## C₅H₅AgClN₃O₃ [No. 18], self-trapped hole polaron
r²SCAN+rVV10 results
self-trapping energy EST: 0.68 eV
level position above the VBM: 1.54 eV
structural distortion energy ΔE_dist: 0.86 eV
barrier height for site-to-site hopping: 0.31 eV

## Cd₀.₅Zn₀.₅GeAs₂ [No. 122], disordered solid solution
hybrid DFT (HSE06) results
calculated bowing constant of the band gap: 0.19 eV